First-principles data

Calculations on C18H16CdN14O2 [P-1] with r2SCAN+rVV10 yield a bulk modulus K of 25 GPa.

Calculations on rhombohedral Br6 K1 Tl2 U1 [R3, No. 146] with r2SCAN+U yield a U local moment of 2.79 μB.

Calculations on the Mn-Rh-Ir compound MnRh$_{14}$Ir [#123] with r2SCAN yield a maximum spin moment within an atomic sphere of 3.79 μB.

With r2SCAN+U, we obtain for CaNiF$_5$ (calcium nickel fluoride) [#14] an E_above_hull of 0.0 meV/atom and a density ρ of 3.45 g/cc.

With r2SCAN, we obtain for Fr$_2$HgF$_5$ (francium mercury fluoride) [#123] a magnetization M of 0.00 μ_B/atom.

Calculations on ScRh$_6$SiAs$_3$ [#187] with r2SCAN yield a Sc-site V$_{zz}$ of -1.03 ×10²¹ V/m², a η of the EFG at Sc of 0.00, a magnitude of e²qQ/h at the Sc site of 5.46 MHz, a highest pure quadrupole resonance frequency of scandium of 1.17 MHz, a Si-site V$_{zz}$ of -0.35 ×10²¹ V/m² and a η of the EFG at Si of 0.00.

Calculations on FePd$_6$Sb (iron palladium antimonide) [#123] with r2SCAN yield a shear modulus of elasticity of 58.6 GPa, an E of 158 GPa, a transverse contraction ratio of 0.35, a density ρ of 11.1 g/cc, a B of 174 GPa and a universal anisotropy index (5G_V/G$_R$ + K$_V$/K$_R$ − 6) of 0.43.

With r2SCAN, we obtain for Ba$_2$La$_2$MgTi$_3$O$_{12}$ [#166] a mean Bader basin volume V$_{Bader}$ of Ba of 20.4 Å³, a mean Bader basin volume V$_{Bader}$ of La of 18.0 Å³, a mean Bader basin volume V$_{Bader}$ of Mg of 4.2 Å³, a mean Bader basin volume V$_{Bader}$ of Ti of 6.7 Å³ and a mean Bader basin volume V$_{Bader}$ of O of 12.3 Å³.